Task: estimate the DFT-HSE06 result for Cr3Cu (space group Cmmm).
Answer: electronic density of states near the Fermi level (within about 0.2 eV) 0.563 states/eV per atom and average electron speed at the Fermi level 4.951 10⁵ m/s

Task: estimate the DFT-PBEsol result for CdHfF6 (space group R-3, no. 148) (keeping the CoHfF6 lattice).
Answer: avg. NN distance rNN 2.017 Å and mean distance between the cadmium site and the 6 closest atoms 2.209 Å

Task: estimate the DFT-HSE06 result for TiGe2O6 (space group P-31m, no. 162).
Answer: theoretical minimum direct band gap 4.123 eV

Q: What does rVV10 give for TiSnTaS6 (space group P3m1) (-0.5% uniaxial strain along [11-20])?
A: The atomic volume is 21.0 Å^3/atom.

Task: estimate the DFT-PBEsol result for KHS (space group Pmc21, no. 26).
Answer: ⟨ε∞⟩ 2.291 and static refractive index n(0) averaged over directions 1.514

Q: What does MACE-MPA-0 (machine-learned potential) give for Ti4CoAu3 (space group P4/mmm) (remark: without LO-TO splitting)?
A: The highest-frequency Γ mode without LO–TO splitting is 242 cm-1.

Task: estimate the MACE-MPA-0+D3(BJ) (machine-learned potential) result for Os2Sb2TeS (space group P-1) (-1.2% uniaxial strain along [010]).
Answer: atomic volume 20.1 Å^3/atom

Task: estimate the MACE-MPA-0 (machine-learned potential) result for Ta2Mn3Au (space group P63/mmc, no. 194).
Answer: lowest zone-center optical phonon frequency (negative if imaginary) 46.72 cm-1

Q: What does PBEsol+SOC give for CsCrP2S7 (space group C2)?
A: The net magnetization is 0.27 Bohr magnetons per atom.

Q: What does DFT-r2SCAN give for Sr5N2Se2 (space group C2/m, no. 12) ((001)-plane biaxial strain: +1.5%)?
A: The reciprocal of the direction-averaged inverse hole effective mass is 1.662 m_0, the strain energy per atom is 3.625 meV atom⁻¹ and the average in-plane stress (tensile positive) is 1.492 GPa.

Q: What does DFT-r2SCAN give for Hf4TeS (space group P-6m2) (P-6m2 order with 0% unlike pairs)?
A: The atomic volume is 21.4 Å^3/atom.

Task: estimate the r²SCAN+rVV10 result for Y3Co2Zn4 (space group P-6, no. 174).
Answer: formation energy per atom -0.22 eV atom⁻¹

Task: estimate the DFT-PBEsol result for Sn3ZnSe4 (space group R-3m).
Answer: formation energy per atom -0.41 eV atom⁻¹

Q: What does PBEsol+SOC give for UGa (space group P-6m2, no. 187)?
A: The electronic density of states near the Fermi level (within about 0.4 eV) is 1.947 states/eV per atom and the total energy with respect to the Cmmm structure is -204.7 meV atom⁻¹.

Q: What does optB86b-vdW give for Ta4Pt5 (space group I4/mmm, no. 139)?
A: The theoretical band gap is 0.00 eV.

Q: What does MACE-MPA-0 (machine-learned potential) give for Ti4C2PSe (space group P-6m2)?
A: The formation energy per atom is -1.04 eV atom⁻¹.

Task: estimate the DFT-r2SCAN result for Sr2Pt4AgSb3 (space group P-4m2, no. 115) (-4.5% axial strain along [001] at fixed cross-section).
Answer: strain energy per atom 23.10 meV atom⁻¹ and uniaxial normal stress (compression negative) -7.607 GPa

Task: estimate the PET-OMat-S (machine-learned potential) result for CdGe4Se5 (space group I4/mmm, no. 139).
Answer: formation energy per atom -0.26 eV atom⁻¹

Task: estimate the DFT-PBEsol result for Fe2Pt3Ni7 (space group C2/m).
Answer: atomic volume 11.8 Å^3/atom

Q: What does DFT-HSE06 give for Sr2UNiO6 (space group Fm-3m, no. 225) (remark: doubtful)?
A: The reciprocal of the direction-averaged inverse hole effective mass is 1.179 m_0.

Task: estimate the HSE06+D3(BJ) result for C14H16Cl2N2O6 (space group P-1, no. 2) (remark: doubtful).
Answer: reciprocal of the direction-averaged inverse hole effective mass 5.258 m_0

Q: What does PBE0 give for InBiSb2S3Te3 (space group Cm, no. 8) (Cm atomic arrangement with 100% mixed pairs)?
A: The median optical transition energy is 3.364 eV.

Q: What does DFT-r2SCAN give for Zr3Se (space group Cmcm)?
A: The electronic density of states near the Fermi level (within about 0.2 eV) is 0.542 states/eV per atom.

Q: What does DFT-HSE06 give for Cs2GeF2Br2Cl2 (space group Fmmm, no. 69)?
A: The atomic volume is 31.6 Å^3/atom.